First-principles data

Within transition-state theory on rev-vdW-DF2//r²SCAN+rVV10, the reaction RuO4 → RuO3* + O* at a full inhibitor layer of 1,2,4-triazole (bound by triazole → C2H3N3*; 3.8 per nm²), less one molecule per cell, on bare ruthenium(0001) (supercell area 1.57 nm², p_gas = 10 Pa) (remark: not checked against measurements; from a constrained structure, not a true saddle; with estimated vibrations) is found to have a log10(r_net / s⁻¹) per site at 150 °C, competing reactions neglected of 4.3, a log10(r_net / s⁻¹) per site at 250 °C, competing reactions neglected of 4.3 and a log10(r_net / s⁻¹) per site at 350 °C, competing reactions neglected of 4.2.
The reaction [C8H17O3P]H* + RuO4 → [C8H17O3P]ORuO2(OH)* at a full inhibitor layer of octylphosphonic acid (bound by OctPO3H2 + NH2* → PC8H18O3* + NH3; 4.3 per nm²) on amorphous Si3N4 with 4.3 NH2 and 4.3 NH per nm² (1.16 nm² cell, gas at 10 Pa) was studied in transition-state theory on optB88-vdW//r²SCAN+rVV10 (remark: not checked against measurements; its edge-sharing tetrahedra may be unusually reactive; one patch of a glass that a learned potential made; the slab has a lower form; with estimated vibrations), where its log10(r_net / s⁻¹) per site at 150 °C, competing reactions neglected equals -5.3, its log10(r_net / s⁻¹) per site at 250 °C, competing reactions neglected equals -4.1 and its log10(r_net / s⁻¹) per site at 350 °C, competing reactions neglected equals -3.3.
Within transition-state theory on r²SCAN+rVV10, the reaction O-H* + Ru(dmbd)(CO)3 → O-Ru(CO)3(dmbd·H)* (Ru(dmbd)(CO)3 = tricarbonyl(2,3-dimethylbutadiene)ruthenium) at a full inhibitor layer of bis(dimethylamino)dimethylsilane (bound by SiMe2(NMe2)2 + H* → SiC4H12N* + C2H7N; 2.1 per nm²) on amorphous SiO2 with 4.1 OH/nm² (supercell area 1.45 nm², p_gas = 10 Pa) (remark: not checked against measurements; one patch of a glass that a learned potential made; the product can fall back, so it assumes a further step that takes 1 s; the slab has a lower form; with estimated vibrations) is found to have a log10(r_net / s⁻¹) per site at 150 °C, competing reactions neglected of -27.6, a log10(r_net / s⁻¹) per site at 250 °C, competing reactions neglected of -23.1 and a log10(r_net / s⁻¹) per site at 350 °C, competing reactions neglected of -21.3.